We ran r2SCAN-D4//ωB97X-D3(BJ) on the gas-phase dissociative electron attachment e⁻ + CoCp(vtms) → CoCp⁻ + SiMe3(vinyl) (vtms: vinyltrimethylsilane) (remark: not checked against measurements; a structure keeps a stray imaginary mode) and found that its thermodynamic energy threshold E_thr at 0 K is 1.35 eV.

When the gas-phase ion-pair formation e⁻ + AlMe2(OCH2CF3) → AlMe2⁺ + OCH2CF3⁻ + e⁻ is calculated with CCSD(T)//ωB97X-D3(BJ) (remark: not checked against measurements), the thermodynamic energy threshold E_thr at 0 K is 8.93 eV.

We ran ωB97M-V//ωB97X-D3(BJ) on the gas-phase dissociative ionization e⁻ + LaH(iPr)2 → LaH(iPr) + iPr⁺ + 2 e⁻ (remark: not checked against measurements) and found that its thermodynamic energy threshold E_thr at 0 K is 9.82 eV.

We ran CCSD(T)//ωB97X-D3(BJ) on the gas-phase dissociative ionization e⁻ + C2F5CH=CH2 → CF3CFCHCH2 + F⁺ + 2 e⁻ (parent molecule: 3,3,4,4,4-pentafluoro-1-butene) and found that its thermodynamic energy threshold E_thr at 0 K is 21.79 eV.

When the gas-phase dissociative ionization e⁻ + ScCl3(py) → ScCl3⁺ + pyridine + 2 e⁻ (py: pyridine) is calculated with PBE0-D3(BJ)//ωB97X-D3(BJ) (remark: not checked against measurements), the thermodynamic energy threshold E_thr at 0 K is 12.45 eV.

We ran B2GP-PLYP-D3(BJ)//ωB97X-D3(BJ) on the production of NC₄H₈⁻ plus BCl₂ by dissociative attachment of a free electron to vapor-phase BCl₂(NC₄H₈) (ligand: pyrrolidino) (remark: not checked against measurements) and found that its thermodynamic energy threshold E_thr at 0 K is 4.86 eV.

We ran CCSD(T)//ωB97X-D3(BJ) on the gas-phase dissociative electron attachment e⁻ + SnCl3(NHMe) → SnCl3⁻ + NHMe (remark: not checked against measurements) and found that its thermodynamic energy threshold E_thr at 0 K is -1.27 eV.

We ran r2SCAN-D4//ωB97X-D3(BJ) on the gas-phase ion-pair formation e⁻ + HfF3(NMe2) → HfF3⁻ + NMe2⁺ (rearranged) + e⁻ (remark: not checked against measurements) and found that its thermodynamic energy threshold E_thr at 0 K is 8.88 eV.

We ran B2GP-PLYP-D3(BJ)//ωB97X-D3(BJ) on the gas-phase dissociative ionization e⁻ + Sc(OH)(OEt)2 → Sc(OEt)2⁺ + OH + 2 e⁻ (remark: not checked against measurements) and found that its thermodynamic energy threshold E_thr at 0 K is 11.01 eV.

When the gas-phase dissociative electron attachment e⁻ + CuCp(C2H4) → Cu(C2H4)⁻ (as loosely held pieces) + Cp is calculated with CCSD(T)//ωB97X-D3(BJ) (remark: not checked against measurements), the thermodynamic energy threshold E_thr at 0 K is 3.20 eV.

We ran ωB97M-V//ωB97X-D3(BJ) on the gas-phase dissociative ionization e⁻ + W(CO)5(NMe3) → W(CO)4(NMe3)⁺ (rearranged) + CO + 2 e⁻ (remark: not checked against measurements; far from the other functionals) and found that its thermodynamic energy threshold E_thr at 0 K is 8.44 eV.

When the gas-phase dissociative ionization e⁻ + VCl3(OSiMe3) → VCl2(OSiMe3)⁺ + Cl + 2 e⁻ is calculated with B2GP-PLYP-D3(BJ)//ωB97X-D3(BJ) (remark: not checked against measurements), the thermodynamic energy threshold E_thr at 0 K is 11.26 eV.